Te$_{2}$MoO$_{9}$ in P4/mmm, No. 123 by PET-OMat-S (machine-learned potential) (remark: without LO-TO splitting) → ω$_{max}$(Γ) 824 cm^-1
CaCuP (calcium copper phosphide) in P6$_{3}$/mmc, No. 194, -3% [0001] uniaxial strain by PET-OMAD-S (machine-learned potential) (remark: without LO-TO splitting) → ω$_{max}$(Γ) 299 cm^-1